{"formula": "interstitial F in the subsurface region of the Si-terminated h-MoSi2(10-11) surface", "case": "7 F* per cell, areal density 9.8 nm⁻², weakest-binding one moved to its minimum-energy site 2.15–4.3 Å under the surface, other F* staying adsorbed", "xc": "rev-vdW-DF2", "remark": "this method missed its lab check on pure metals; metastable, as a structure with a displaced host atom lies lower; reference state: metastable, as a structure with a displaced host atom lies lower", "energy with respect to surface-adsorbed F [eV]": 4.40}